Simulation summary

TASK gives N on O's site near the interface of amorphous HfO2 on amorphous InGa3Zn2O8 (0.6 Å into the amorphous InGa3Zn2O8 from interface 1, at a site bonded to 1 Ga + 1 Hf + 1 Zn) (remark: one site in one model; the glass itself may hold the carrier; includes a wider rearrangement of the stack; not converged with the cell's size; the same calculation in HSE06 missed its lab check) a (+2/+1) charge transition level above the VBM of amorphous InGa3Zn2O8 of 1.97 eV and a (+1/-1) charge transition level above the VBM of amorphous InGa3Zn2O8 of 1.78 eV.
TASK predicts that interstitial oxygen near the interface between amorphous Al2O3 and the underlying amorphous InGa3Zn2O8 (2.2 Å into the amorphous InGa3Zn2O8 from interface 1, bonded to 1 Al + 1 In + 1 Zn at charge +2, bonded to 2 Al + 1 Ga + 1 Zn at charge -2) (remark: one site in one model; a metastable level in HSE06; the glass itself may hold the carrier; the defect moves or rebonds away from this site; not converged with the cell's size; the same calculation in HSE06 missed its lab check) has a (+2/+1) charge transition level above the VBM of amorphous InGa3Zn2O8 of 0.29 eV.